## YScMn2Ge2C (Cm)
r²SCAN results
mean atoms-in-molecules (AIM) charge on Y: 1.72 e
mean atoms-in-molecules (AIM) charge on Sc: 1.65 e
mean atoms-in-molecules (AIM) charge on Mn: 0.44 e
mean atoms-in-molecules (AIM) charge on Ge: -1.21 e
mean atoms-in-molecules (AIM) charge on C: -1.83 e

## CuAu₃GaAl (P2₁/m)
r²SCAN results
mean atoms-in-molecules (AIM) charge on Cu: -0.01 e
mean atoms-in-molecules (AIM) charge on Au: -0.84 e
mean atoms-in-molecules (AIM) charge on Ga: 0.55 e
mean atoms-in-molecules (AIM) charge on Al: 1.96 e

## ScZr₂Ni₉ (R3̄m)
r²SCAN results
mean atoms-in-molecules (AIM) charge on Sc: 1.63 e
mean atoms-in-molecules (AIM) charge on Zr: 1.52 e
mean atoms-in-molecules (AIM) charge on Ni: -0.52 e

## Ba₆Pd₂O (P2₁/c)
r²SCAN results
mean atoms-in-molecules (AIM) charge on Ba: 0.89 e
mean atoms-in-molecules (AIM) charge on Pd: -1.91 e
mean atoms-in-molecules (AIM) charge on O: -1.49 e

## Hf₅O₂N₅ (C2/m)
r²SCAN results
mean atoms-in-molecules (AIM) charge on Hf: 2.38 e
mean atoms-in-molecules (AIM) charge on O: -1.42 e
mean atoms-in-molecules (AIM) charge on N: -1.82 e

## LiPdIrF₆ (P3̄1c)
r²SCAN results
mean atoms-in-molecules (AIM) charge on Li: 0.92 e
mean atoms-in-molecules (AIM) charge on Pd: 1.30 e
mean atoms-in-molecules (AIM) charge on Ir: 1.79 e
mean atoms-in-molecules (AIM) charge on F: -0.67 e

## FeAl (Cmmm)
r²SCAN results
mean atoms-in-molecules (AIM) charge on Fe: -1.11 e
mean atoms-in-molecules (AIM) charge on Al: 1.11 e

## LaMgAuGa (F4̄3m)
r²SCAN results
mean atoms-in-molecules (AIM) charge on La: 1.40 e
mean atoms-in-molecules (AIM) charge on Mg: 1.49 e
mean atoms-in-molecules (AIM) charge on Au: -1.71 e
mean atoms-in-molecules (AIM) charge on Ga: -1.18 e

## CuInSn₄ (C2/c)
r²SCAN results
mean atoms-in-molecules (AIM) charge on Cu: -0.28 e
mean atoms-in-molecules (AIM) charge on In: 0.14 e
mean atoms-in-molecules (AIM) charge on Sn: 0.04 e

## Sr₅Ag₄In (P4/mmm)
r²SCAN results
mean atoms-in-molecules (AIM) charge on Sr: 1.29 e
mean atoms-in-molecules (AIM) charge on Ag: -1.27 e
mean atoms-in-molecules (AIM) charge on In: -1.35 e

## Ra₄Te₃Se (Cmmm)
r²SCAN+rVV10 results
mean atoms-in-molecules (AIM) charge on Ra: 1.45 e
mean atoms-in-molecules (AIM) charge on Te: -1.44 e
mean atoms-in-molecules (AIM) charge on Se: -1.49 e

## Zn₂Se₃O₈ (C2/c)
r²SCAN results
mean atoms-in-molecules (AIM) charge on Zn: 1.42 e
mean atoms-in-molecules (AIM) charge on Se: 2.08 e
mean atoms-in-molecules (AIM) charge on O: -1.13 e